SrCu2SnSb2 (space group #164), tellurium-on-antimony substitution, 1 out of 8 by r2SCAN => density of states within about 0.4 eV of the Fermi energy 0.207 states/eV per atom
antiperovskite Ca3SnO, germanium-on-tin substitution, 1 out of 8 by MACE-MPA-0+D3(BJ) (machine-learned potential) => substitutional energy 0.39 eV